DFT results

Q: What does transition-state theory on rev-vdW-DF2//r²SCAN+rVV10 give for the reaction O-H* + Hf(NO3)4 → O-Hf(NO3)3* + HNO3 at a full inhibitor layer of acetic acid (bound by AcOH + OH* → C2H3O2* + H2O; 6.7 per nm²), less one molecule per cell, on a-HfO2 with an OH site density of 6.7 sites/nm² (1.19 nm² supercell, gas pressure 10 Pa) (remark: not checked against measurements; a surface atom is drawn up, over an unknown barrier; from a constrained structure, not a true saddle; one patch of a glass that a learned potential made; with estimated vibrations)?
A: The kB T² d ln k/dT for the reaction from the adsorbed state at 250 °C is 1.26 eV, the log10 k_fwd (k_fwd in s⁻¹, adsorbed reactant) at 250 °C is 0.9, the log10(k_rev/s⁻¹) at 250 °C is 8.9 and the log10 of the reaction probability at 250 °C is -7.4.